Calculated properties

Formula, Symmetry, Method, Result
IrRuF₆, P312, r2SCAN, mean Bader basin volume (Ru) 12.1 Å³; mean Bader basin volume (Ir) 13.5 Å³; mean Bader basin volume (F) 11.5 Å³
ThNi2, P6/mmm, r2SCAN, absorption of a small sphere in water (400 to 700 nm) 13 μm²/μm³; absorption of a small sphere in water (700 to 1350 nm) 3.8 μm²/μm³
MnBaK₂Br₆, P2₁/c, r²SCAN+U+rVV10, formation energy -1.89 eV per atom
NiVNb₆, I4/mmm, r2SCAN, "electrons per atom (filled shells, Nb 4d) 4.3; band centre from the Fermi level (filled shells, Nb 4d) -1.99 eV; electrons per atom (filled shells, V 3d) 3.9; band centre from the Fermi level (filled shells, V 3d) -1.38 eV; electrons per atom (filled shells, Ni 3d) 8.7; band centre from the Fermi level (filled shells, Ni 3d) -2.30 eV"
TcCu₂TlCl₈, P-1, r²SCAN+rVV10, formation energy -0.96 eV per atom
PtPdCa₃, P2₁/c, r2SCAN, field gradient Vzz (Pd) -6.26 ×10²¹ V/m²; field gradient's asymmetry (Pd) 0.34; quadrupole coupling size (Pd) 99.9 MHz; highest NQR line (Pd) 29.3 MHz
SrMgRu2Ge2, P4mm, r2SCAN, reflectance (450 nm) 39 %; reflectance (550 nm) 44 %; reflectance (633 nm) 41 %; reflectance (650 nm) 42 %
TaMoMn4, F-43m, r2SCAN, states at the Fermi level per eV per atom of its element (Ta 5d) 1.29; states at the Fermi level per eV per atom of its element (Mo 4d) 0.74; states at the Fermi level per eV per atom of its element (Mn 3d) 0.88
Au₅PtSc₆, Immm, r2SCAN, resistivity times mean free path along worst axis 13.3 ×10⁻¹⁶ Ω m²
MoWTe₂Se₂, P3m1, r²SCAN+rVV10, field gradient Vzz (W) -17.3 ×10²¹ V/m²; field gradient's asymmetry (W) 0.00; field gradient Vzz (Mo) -6.53 ×10²¹ V/m²; field gradient's asymmetry (Mo) 0.00; quadrupole coupling size (Mo) 3.47 MHz; highest NQR line (Mo) 1.04 MHz
USrK₂Cl₈, P2/m, r²SCAN+U, electron mass (along b) 29 m_e
Cu2ZnO4, Pbcm, r2SCAN, mean Bader charge (Cu) 1.31 e; mean Bader charge (Zn) 1.41 e; mean Bader charge (O) -1.01 e
Pt₉CrV₂, P4/mmm, r2SCAN, log moment slope with log volume 1.27; hydrostatic bulk modulus 249 GPa
Ni₆Mg₅Si, Immm, r2SCAN, states at the Fermi level 0.58 per eV per atom
AlCaSr₂O₄F, Fmmm, r2SCAN, formation energy -3.38 eV per atom
MgCa₂SbN, P4/mmm, r2SCAN, elastic constant (C11) 139 GPa; elastic constant (C12) 17.2 GPa; elastic constant (C13) 41.3 GPa; elastic constant (C33) 136 GPa; elastic constant (C44) 69.8 GPa; elastic constant (C66) 45.1 GPa
Mo₉W₂, C2/m, r2SCAN, permittivity at 633 nm (ε1) 4.1; permittivity at 633 nm (ε2) 31
Pd₃S₂, R32, r2SCAN, permittivity at 633 nm (ε1) -4.8; permittivity at 633 nm (ε2) 16
TiRbSeS₂, P-1, HSE06, calculated band gap 1.55 eV
U₃Tl₂SbO₁₂, C2/m, r²SCAN+U, net spin moment (with spin-orbit coupling) 0.94 μB per formula unit
Pd₈AsP₂, C2/m, r2SCAN, nearest neighbours (Pd–P) 2.28 Å; nearest neighbours (Pd–As) 2.50 Å
Cs2EuI4, I4/mmm, r²SCAN+SOC, spin magnetisation 0.22 T
ScK₃Sb₂O₆, P-3m1, HSE06, calculated band gap 3.69 eV
Co₃Ti₂Si₂, R3m, r2SCAN, elastic constant (C11) 340 GPa; elastic constant (C12) 149 GPa; elastic constant (C13) 118 GPa; elastic constant (C33) 346 GPa; elastic constant (C44) 100 GPa; elastic constant (C14) -19.2 GPa